Dy2CoS2O14Te2 (P-1), (010)-oriented surface, terminated by O over O and OTe, from the bulk band edges by r2SCAN+U (remark: 4f levels left out) → E_vac − E_VBM 6.99 eV
VTaO4 (P2/c), (111)-oriented surface, terminated by O over O and O, from the bulk band edges by r2SCAN+U → E_vac − E_VBM 5.76 eV
B2O3-I, (10-10)-oriented surface, terminated by BO (out of BO2) over BO, O, O, BO, B, BO2 and O, from the bulk band edges by HSE06 → E_vac − E_VBM 9.95 eV
chalcopyrite SnBeAs2 (I-42d), (101)-oriented surface, terminated by As over Sn, from the bulk band edges by r²SCAN → E_vac − E_VBM 4.75 eV
alpha-quartz-type BAsO4, (10-11)-oriented surface, terminated by a half-occupied layer of B over BO, from the bulk band edges by r²SCAN → E_vac − E_VBM 9.24 eV
Fe2Na4O5 (P2_1/c), (10-2)-oriented surface, terminated by O over Na, from the bulk band edges by r2SCAN+U → E_vac − E_VBM 4.94 eV
Sr8N4S (F-43m), (311)-oriented surface, terminated by a half-occupied layer of Sr over N, 2 Sr, Sr and Sr, from the bulk band edges by HSE06 → E_vac − E_VBM 2.44 eV
stannite HgCu2SiTe4 (I-42m), (101)-oriented surface, terminated by a half-occupied layer of Hg over Te, from the bulk band edges by r2SCAN+rVV10 → E_vac − E_VBM 4.56 eV
β′-MoO3, (010)-oriented surface, terminated by 2 O over Mo2O3, from the bulk band edges by r²SCAN → E_vac − E_VBM 8.02 eV [measured: MoO3 (Pnma): ionisation energy 9.5 eV]
Sn2MnBa3O9 (P-3m1), (10-10)-oriented surface, terminated by a half-occupied layer of O over BaMnO, from the bulk band edges by HSE06 → E_vac − E_VBM 6.78 eV
Cu3PSe3S (Cm), (110)-oriented surface, terminated by a half-occupied layer of Cu over Se, from the bulk band edges by HSE06 → E_vac − E_VBM 5.08 eV
monoclinic MgBa2Si2O7, (001)-oriented surface, terminated by Ba over O, from the bulk band edges by HSE06 → E_vac − E_VBM 7.18 eV